First-principles data

InAlSc4N6 in C2/m, #12 by DFT-PBE (remark: doubtful: it includes the strain energy of another functional's geometry) → energy of mixing from Sc2InN3 and Sc2AlN3 in the Immm structure 8.847 meV/atom